Computed values

Calculations on Cd3ZnSe4 (space group Pm) (+2.4% uniaxial strain along [100], other dimensions held) with DFT (PBEsol) yield an average electron effective mass of 0.06 m0. In experiments on SiO2 (amorphous), the electron mass is 0.5 m_e (film, tunnelling effective mass, thermally grown thin oxide, Fowler-Nordheim tunnelling). With PBE+D3(BJ), we obtain for SiO2 (space group P6222) an average electron effective mass of 1.39 m0. Calculations on YIn3Ga2N6 (space group No. 156) with r2SCAN meta-GGA yield an average electron effective mass of 0.27 m0. Calculations on BaSrZr2O6 (space group No. 123) with r2SCAN meta-GGA yield an average electron effective mass of 0.52 m0. With DFT (PBEsol), we obtain for a 2D sheet of gallium telluride (in-plane uniaxial ε = +2%, ⊥ shortest lattice translation) an average electron effective mass of 0.25 m0. With r2SCAN meta-GGA, we obtain for K3Na2Br5 (space group No. 139) an average electron effective mass of 0.38 m0. Calculations on ZnGeO2 (space group No. 99) with r2SCAN+rVV10 yield an average electron effective mass of 0.59 m0. With PW91, we obtain for LiSbTe2 (space group R-3m) an average electron effective mass of 0.15 m0. Calculations on GaAl3O6 (space group No. 146) with PBE+D3 yield an average electron effective mass of 0.37 m0. Calculations on Sn3GeO4 (space group No. 12) (pressurized to 3 GPa) with GLLB-SC yield an average electron effective mass of 0.35 m0. With DFT (PBE), we obtain for InSc3O6 (space group Cm) an average electron effective mass of 0.60 m0. Calculations on cadmium chloride (space group No. 166) (+3% (0001) biaxial strain) with revPBE+D3(BJ) yield an average electron effective mass of 0.37 m0. With GLLB-SC, we obtain for a sheet of VReS4 an average electron effective mass of 0.51 m0. With LAK, we obtain for GaAl7P8 (space group Pm) an average electron effective mass of 0.35 m0. With GLLB-SC, we obtain for InScO3 (space group No. 156) (+2.4% (11-20) biaxial strain) an average electron effective mass of 0.39 m0. Calculations on chalcopyrite zinc silicon arsenide (-1% (100) biaxial strain) with DFT (PBE) yield an average electron effective mass of 0.34 m0. With DFT-LDA, we obtain for SnGe2Si3N8 (space group No. 6) (pressurized to 10 GPa) an average electron effective mass of 0.46 m0. With PBE+D3, we obtain for In2GaP3 (space group Imm2) (-0.75% uniaxial strain along [100]) an average electron effective mass of 0.06 m0. Calculations on Al5P2As3 (space group No. 44) with WC (remark: doubtful) yield an average electron effective mass of 0.33 m0. Calculations on TaNbV2O10 (space group No. 6) with DFT (PBE) (remark: doubtful) yield an average electron effective mass of 1.59 m0. Calculations on Ca2ZrTiO6 (space group No. 38) with DFT (PBE) yield an average electron effective mass of 1.01 m0. Calculations on SrAl2ZrO6 (space group No. 123) with DFT (PBE) yield an average electron effective mass of 0.62 m0. Calculations on MgHgSe2 (space group Pm) (-0.5% biaxial strain in the (001) plane) with DFT (PBEsol) yield an average electron effective mass of 0.07 m0. With r2SCAN meta-GGA, we obtain for tetragonal perovskite PbVO3 (remark: doubtful) an average electron effective mass of 3.27 m0. With DFT (PBE), we obtain for BaSnN2C2S2Cl2 (space group No. 6) (+1.6% (001) biaxial strain) an average electron effective mass of 0.88 m0. With LDA+SOC, we obtain for a 2D sheet of Zr2S3Se (biaxial strain ε_∥ = -0.8%) (remark: doubtful) an average electron effective mass of 1.66 m0. With DFT (PBEsol), we obtain for ScGaInAlO6 (space group No. 8) (uniaxially strained by +1.6% along [010]) an average electron effective mass of 0.33 m0. With DFT (PBEsol), we obtain for Ca2AsCl (space group No. 156) an average electron effective mass of 0.32 m0. Calculations on Ga5ScN6 (space group R3) (on the lattice of Ga5AlN6) with r2SCAN meta-GGA yield an average electron effective mass of 0.24 m0. With GLLB-SC, we obtain for Zn2Sn2P3As (space group C2) (-1% biaxial strain in the (010) plane) an average electron effective mass of 0.08 m0. Calculations on Cd5Zn2SSe6 (space group No. 160) (ε_biax = +4.5% in the (10-10) plane, all other strains zero) with DFT (PBEsol) (remark: doubtful: the gap is so narrow that the bands may be inverted) yield an average electron effective mass of 0.05 m0. Calculations on LaBiSc2O6 (space group No. 123) with DFT (PBEsol) yield an average electron effective mass of 0.83 m0.